First-principles data

When V4Cr3Ni [Pmmm] is calculated with r2SCAN, the ⟨ε2^inter⟩ (800–2500 nm) is 32. We ran r2SCAN on Ba2PdCuAl6 [R-3m, rhombohedral] and found that its ⟨ε2^inter⟩ (800–2500 nm) is 31. When SrPd6Ga4 [P-6m2] is calculated with r2SCAN, the ⟨ε2^inter⟩ (800–2500 nm) is 41. We ran r²SCAN+rVV10 on La6P5F [C2/m, monoclinic] and found that its ⟨ε2^inter⟩ (800–2500 nm) is 2.7.